Computed values

A (110) thin film of PdNi4 (parent-cubic {210} orientation, thickness of about 8 Å, with replacement of the outermost nickel by cobalt) was studied in HSE06, where its electronic density of states near the Fermi level (within about 0.2 eV) equals 0.287 states/eV per atom, its spin polarization near the Fermi level equals -24.14 % and its largest local spin magnetic moment μ_spin equals 2.129 μ_B. SrSnS2F in P4/nmm was studied in HSE06, where its electronic density of states near the Fermi level (within about 0.4 eV) equals 0.137 states/eV per atom. Within SOGGA11-X, a neutral Se-on-Mg antisite defect in MgCdZnSe3 in No. 8 (36 atoms per supercell) is found to have a calculated widest band gap in the vicinity of the Fermi level of 4.049 eV and a calculated E_gap (HOMO-LUMO) of 4.049 eV. W2Co3CuNi2 in C2 was studied in SevenNet-0 (machine-learned potential) (remark: doubtful: it relaxed to a cell whose proportions differ from the given one's by over 8%), where its average volume per atom equals 12 A^3/atom. Within PBEsol, a Sn-on-As substitution in In3AlN3As in No. 156 (substituted fraction x = 1/4) is found to have an electronic density of states near the Fermi level (within about 0.4 eV) of 0.113 states/eV per atom. Within r2SCAN, a Sn-on-Al substitution (11-fold site) in delta-Al3Ni2 (substituted fraction x = 1/18) is found to have a substitution energy of 0.8 eV. Within HISS, the (110) surface plane of Ag4Zn5Al in No. 123 (7.9 Å thick film) is found to have a work function Φ of 4.3 eV. Ta2Se in No. 129 was studied in r2SCAN, where its electronic density of states near the Fermi level (within about 0.4 eV) equals 0.561 states/eV per atom.